Computed values

| formula | space group | method | remark | result |
|---|---|---|---|---|
| LaYTiO5 | Pnma | r2SCAN+rVV10 | - | volume per atom 14.3 Å³ per atom |
| Zr3VB8 | P6/mmm | DFT (r2SCAN) | - | K_0 253 GPa |
| orthorhombic PtSiSb₂ | Pbcn | r2SCAN+rVV10 | - | volumetric mass density 8.87 g/cm³; E_compound − E_competing phases 46 meV atom⁻¹; E_coh per atom 4.48 eV atom⁻¹; density of states at the Fermi energy 0.11 per eV per atom |
| tetragonal V₃Fe₂C₂ | I4/mmm | DFT-PBEsol | the magnetic order is undecided | net magnetic moment μ 0.00 Bohr magnetons per atom |
| trigonal Cd₂SeI₂ | P3̄m1 | r2SCAN+D4 | the crystal is unstable | reaction energy for release of solid iodine 0.97 eV per I atom |
| SrN | C2/m | DFT (r2SCAN) | - | K_0 50 GPa |
| triclinic ZnFeAl₂Te₆ | P1̄ | r2SCAN+rVV10 | - | volumetric mass density 4.93 g/cm³; E_compound − E_competing phases 66 meV atom⁻¹; E_coh per atom 3.26 eV atom⁻¹; density of states at the Fermi energy 0.20 per eV per atom |
| orthorhombic Ti₄CuO₂ | Cmcm | DFT (r2SCAN) | - | volumetric mass density 5.69 g/cm³; E_compound − E_competing phases 50 meV atom⁻¹; E_coh per atom 5.71 eV atom⁻¹; density of states at the Fermi energy 0.55 per eV per atom |
| monoclinic Cu₆FeSbO₈ | C2/m | r2SCAN+U | - | volumetric mass density 5.90 g/cm³; E_compound − E_competing phases 74 meV atom⁻¹ |
| trigonal CuInZrTe₄ | P3m1 | r2SCAN+rVV10 | - | formation energy from the elements -0.60 eV atom⁻¹ |
| Rb2SrBeH6 | P-1 | DFT (r2SCAN) | - | volumetric mass density 2.64 g/cm³; E_compound − E_competing phases 38 meV atom⁻¹; E_coh per atom 2.53 eV atom⁻¹ |
| monoclinic Rb₆Co₂O₇ | P2₁/c | DFT (r2SCAN) | - | K_0 36 GPa |
| tetragonal Cs₃RuO₂ | P4₂/mnm | r2SCANh | - | net magnetic moment μ 0.00 Bohr magnetons per atom |
| Nb2V5Cu3 | P2/m | DFT (r2SCAN) | - | net magnetic moment μ 0.00 Bohr magnetons per atom |
| monoclinic Tl₂PoTe₃ | C2/m | DFT (r2SCAN) | without spin-orbit coupling | calculated energy gap 0.20 eV |
| orthorhombic BiCu(CO₃)₂ | Pbcn | r2SCAN+rVV10 | - | volumetric mass density 5.67 g/cm³; E_compound − E_competing phases 50 meV atom⁻¹; E_coh per atom 5.19 eV atom⁻¹ |